With PBEsol, we obtain for MgLa2VO6 in R-3 a density of states within about 0.2 eV of the Fermi level of 0.460 states/eV per atom, a spin polarisation near the Fermi level of 100 % and a largest spin moment on one atom of 0.910 μB.
With rVV10, we obtain for UPt4Cd in F-43m (remark: not the ground state) a density of states within about 0.2 eV of the Fermi level of 1.426 states/eV per atom, a spin polarisation near the Fermi level of 66.07 % and a largest spin moment on one atom of 1.979 μB.
With PBEsol, we obtain for Pd2AgCu2In in P-6m2 a density of states within about 0.2 eV of the Fermi level of 0.357 states/eV per atom.
Calculations on Fe2PtAl3 in P4/mmm (-1% uniaxial strain along [100]) with PBEsol yield a density of states within about 0.2 eV of the Fermi level of 0.720 states/eV per atom, a spin polarisation near the Fermi level of -41.42 %, a largest spin moment on one atom of 0.280 μB, an energy relative to the unstrained cell of 0.381 meV/atom and a uniaxial stress, positive in tension of -1.084 GPa.
With WC, we obtain for GeSb2Se2Te2 in R-3m a density of states within about 0.2 eV of the Fermi level of 0.460 states/eV per atom.
With WC, we obtain for PtNi3Si2 in P-6m2 (pressurized to 1.5 GPa) a density of states within about 0.2 eV of the Fermi level of 0.558 states/eV per atom.
Calculations on Sc2AgMg in Cmcm with r²SCAN yield a density of states within about 0.2 eV of the Fermi level of 0.799 states/eV per atom.
Calculations on Ti3Co4Pt in R-3m with PBEsol yield a density of states within about 0.2 eV of the Fermi level of 0.728 states/eV per atom, a shear modulus (Hill average) of 67.14 GPa, a Young's modulus (Hill average) of 182.8 GPa, an elastic constant C11 of 345.8 GPa, an elastic constant C12 of 185.4 GPa and an elastic constant C13 of 143.5 GPa.
With SCAN, we obtain for epsilon-NbN in P6_3/mmc (pressurized to 6 GPa) a density of states within about 0.2 eV of the Fermi level of 0.509 states/eV per atom.
Calculations on Ca2Ir4InGe3 in P-4m2 (-3.6% uniaxial strain along [001], other dimensions held) with HISS (remark: doubtful) yield a density of states within about 0.2 eV of the Fermi level of 0.304 states/eV per atom.
Calculations on Ti4O5 in I4/m (+2% axial strain in the [001] direction) with PBEsol yield a density of states within about 0.2 eV of the Fermi level of 0.406 states/eV per atom, an energy relative to the unstrained cell of 5.446 meV/atom and a uniaxial stress, positive in tension of 8.699 GPa.
With AM05, we obtain for InSb in P-6m2 a density of states within about 0.2 eV of the Fermi level of 0.511 states/eV per atom and a mean Fermi velocity of 11.35 10⁵ m/s.
Calculations on V6CuTeSe in P-6 (at the lattice parameters of Ti6CuTeSe) with PBEsol yield a density of states within about 0.2 eV of the Fermi level of 1.015 states/eV per atom.
Calculations on Ba2AgPd3Zn4 in C222 with LDA yield a density of states within about 0.2 eV of the Fermi level of 0.497 states/eV per atom.
Calculations on Nb5P in Cmmm with BEEF-vdW yield a density of states within about 0.2 eV of the Fermi level of 0.727 states/eV per atom.
Calculations on VSn2S3Te2Se in Cm (on the lattice of TaSn2S3Te2Se) with rev-vdW-DF2 (remark: doubtful) yield a density of states within about 0.2 eV of the Fermi level of 0.539 states/eV per atom.
Calculations on Zr6Pb2O in P-3m1 with r²SCAN yield a density of states within about 0.2 eV of the Fermi level of 0.716 states/eV per atom.
With PBEsol, we obtain for Pt4CuZn3 in I4/mmm (-3% biaxial strain in the (110) plane) a density of states within about 0.2 eV of the Fermi level of 0.268 states/eV per atom, an energy relative to the unstrained cell of 26.27 meV/atom and a mean in-plane stress, positive in tension of -9.962 GPa.
Calculations on B20 CrSi (+3% (110) biaxial strain) with TPSS (remark: doubtful: the average over energy may be far from the value at the Fermi level itself, and can even change the other way) yield a density of states within about 0.2 eV of the Fermi level of 1.114 states/eV per atom.
Calculations on quaternary Heusler CrFeCoGe with SCAN+rVV10 (remark: doubtful: the cells may be in different spin or electronic states, so their differences needn't come from the stated change) yield a density of states within about 0.2 eV of the Fermi level of 0.521 states/eV per atom, a mean Fermi velocity of 1.886 10⁵ m/s, a spin polarisation near the Fermi level of 98.63 % and a largest spin moment on one atom of 2.118 μB.
Calculations on CsNaMgPb in Ama2 with r²SCAN+rVV10 (remark: doubtful: the average over energy may be far from the value at the Fermi level itself, and can even change the other way) yield a density of states within about 0.2 eV of the Fermi level of 0.310 states/eV per atom.
Calculations on cubic BaPuO3 with OFR2 (remark: doubtful) yield a density of states within about 0.2 eV of the Fermi level of 0.402 states/eV per atom and a spin polarisation near the Fermi level of 100 %.
Calculations on Zr4GeCdC2 in P-6m2 with PBEsol yield a density of states within about 0.2 eV of the Fermi level of 0.523 states/eV per atom.
With OFR2, we obtain for Sc2RuAu in Fm-3m (at the lattice parameters of Sc2RuPd) a density of states within about 0.2 eV of the Fermi level of 0.537 states/eV per atom and a mean Fermi velocity of 6.020 10⁵ m/s.